Task: estimate the optB88-vdW//rev-vdW-DF2 result for the reaction CH3* → CH2* + H* on Ni-terminated δ-Ni2Si(100) (axes b < a < c) (remark: not checked against measurements).
Answer: energy change of the surface reaction, each species adsorbed on its own 0.49 eV

Task: estimate the PBE0-D3(BJ)/SMD//B3LYP-D4 with 12 explicit outer waters result for the deprotonation of aqueous [Fe(NH2OH)(H2O)5]³⁺ to give [Fe(NH2O)(H2O)5]²⁺ and H⁺ (ligand, in any protonation state: hydroxylamine) (remark: the same calculation in ωB97M-V/SMD missed its lab check; the method's mean absolute error on like measurements is 2.2 log units; a ligand is largely a radical, so the oxidation state is only formal).
Answer: −log Ka at 25 °C 2.7

Task: estimate the harmonic transition-state theory on RPBE//rev-vdW-DF2 result for Si2Cl6* → SiCl2SiCl3* + Cl* on the Si-terminated Mo3Si(110) surface (remark: DFT didn't follow the whole path; the reactant is unbound in this method, so this means little).
Answer: decadic logarithm of the forward rate coefficient in s⁻¹ at 200 °C 10.8, decadic logarithm of the forward rate coefficient in s⁻¹ at 300 °C 11.1 and decadic logarithm of the forward rate coefficient in s⁻¹ at 400 °C 11.2

Task: estimate the DFT (r2SCAN) result for thallium-doped germanium (Fd-3m) with a substitutional dopant concentration of 6.8×10²⁰ cm⁻³ (1.56 at.%) (neutral dopants in a periodic supercell, undoped r2SCAN lattice parameters, without SOC, CBM taken at L) (remark: the same calculation in HSE06 missed its lab check; the band edge that is followed isn't the host's outermost in this method).
Answer: calculated ΔEg on doping (host-like band edges) -0.107 eV